First-principles data

With transition-state theory on PBEsol with r2SCAN+rVV10's prefactor, we obtain for a single Pt adatom on Cu(110) under 3% of biaxial compression (remark: not checked against measurements; the adatom is metastable, as it's lower once it enters or rearranges the surface) a site-to-site jump frequency per path along the second-easiest direction at 25 °C of 3.8e-23 s⁻¹, a site-to-site jump frequency per path along the second-easiest direction at 100 °C of 3.8e-16 s⁻¹, a site-to-site jump frequency per path along the second-easiest direction at 250 °C of 3.6e-08 s⁻¹ and a site-to-site jump frequency per path along the second-easiest direction at 400 °C of 0.00095 s⁻¹. Calculations on a single Fe adatom on Rh(110) with transition-state theory on PBEsol (remark: the same calculation in r2SCAN+rVV10 missed its lab check on barriers) yield a site-to-site jump frequency per path along the second-easiest direction at 25 °C of 8.3e-14 s⁻¹, a site-to-site jump frequency per path along the second-easiest direction at 100 °C of 1.1e-08 s⁻¹, a site-to-site jump frequency per path along the second-easiest direction at 250 °C of 0.0078 s⁻¹ and a site-to-site jump frequency per path along the second-easiest direction at 400 °C of 14 s⁻¹. With transition-state theory on RPBE with r2SCAN+rVV10's prefactor, we obtain for an individual Co atom on the (211) surface of Mo (remark: the same calculation in r2SCAN+rVV10 missed its lab check on barriers; functionals disagree on its spin) a site-to-site jump frequency per path along the second-easiest direction at 25 °C of 1.9e-10 s⁻¹, a site-to-site jump frequency per path along the second-easiest direction at 100 °C of 5.5e-06 s⁻¹, a site-to-site jump frequency per path along the second-easiest direction at 250 °C of 0.69 s⁻¹ and a site-to-site jump frequency per path along the second-easiest direction at 400 °C of 460 s⁻¹. With transition-state theory on PBEsol with r2SCAN+rVV10's prefactor, we obtain for a Na adatom on bare AlN(10-10) (remark: the same calculation in r2SCAN+rVV10 missed its lab check on barriers) a site-to-site jump frequency per path along the second-easiest direction at 25 °C of 11 s⁻¹, a site-to-site jump frequency per path along the second-easiest direction at 100 °C of 3000 s⁻¹, a site-to-site jump frequency per path along the second-easiest direction at 250 °C of 1.9e+06 s⁻¹ and a site-to-site jump frequency per path along the second-easiest direction at 400 °C of 6.7e+07 s⁻¹. With transition-state theory on RPBE with r2SCAN+rVV10's prefactor, we obtain for an individual Mn atom on the (110) surface of Ag (remark: the same calculation in r2SCAN+rVV10 missed its lab check on barriers) a site-to-site jump frequency per path along the second-easiest direction at 25 °C of 0.015 s⁻¹, a site-to-site jump frequency per path along the second-easiest direction at 100 °C of 11 s⁻¹, a site-to-site jump frequency per path along the second-easiest direction at 250 °C of 21000 s⁻¹ and a site-to-site jump frequency per path along the second-easiest direction at 400 °C of 1.4e+06 s⁻¹.